Compound, Symmetry, System, Theory, Remark, γ_surf [J/m²]
orthorhombic ordered In₀.₅Ga₀.₅As, Pmc2₁, "(010) face, film thickness 21.6 Å", DFT (PBEsol), -, 0.53
tetragonal CaRuCuSi₂, I-4m2, "(100) face, film thickness 11.9 Å", DFT (r2SCAN), -, 1.54
monoclinic CsAuSe₃, C2/c, "(001) face, film thickness 14.1 Å", DFT (r2SCAN), -, 0.12
tetragonal Zr₂BiO₂, I4/mmm, "(101) face, film thickness 3.5 Å", DFT (PBEsol), -, 1.22
orthorhombic Co₃Pt₃Ni₂, Immm, "(100) face, film thickness 3.6 Å", DFT (r2SCAN), -, 2.20
tetragonal LaAuCuGa₂, P4/nmm, "(110) face, film thickness 4.3 Å", DFT (r2SCAN), -, 1.15
tetragonal ScMnGe, I4/mmm, "(001) face, film thickness 13.4 Å", DFT (r2SCAN), doubtful, 1.09
tetragonal Sc₅PSe₄, I4/m, "(100) face, film thickness 17.0 Å", hybrid DFT (HSE06), doubtful: it includes the strain energy of another functional's geometry, 0.94
Pb6S2SeTe3, C2/m, "(010) surface, 19.7 Å film", DFT (LDA), doubtful: it includes the strain energy of another functional's geometry, 0.51
cubic HgTl, Pm-3m, "(110) face, film thickness 13.3 Å", vdW-DF, -, 0.34
PdNiIn2Bi, P3m1, "(11-20) surface, 8.9 Å film", hybrid DFT (HSE06), doubtful: it includes the strain energy of another functional's geometry, 0.68
orthorhombic Ti₃Ru, Immm, "(100) face, film thickness 9.2 Å", optB88-vdW, doubtful: it includes the strain energy of another functional's geometry, 2.55
tetragonal BaMgAu, P4/nmm, "(101) face, film thickness 11.9 Å", DFT (r2SCAN), -, 0.67
double perovskite La₂ZnPtO₆, -, "(010) face, film thickness 11.4 Å", hybrid DFT (HSE06), doubtful: it includes the strain energy of another functional's geometry, 1.38
hexagonal ordered LaAs₀.₅Sb₀.₅, P6₃/mmc, "(11-20) face, film thickness 8.8 Å", MACE-MPA-0 (machine-learned potential), -, 0.82
cubic PuSb (plutonium antimonide), Fm-3m, "(001) face, film thickness 6.1 Å", DFT (r2SCAN), -, 0.51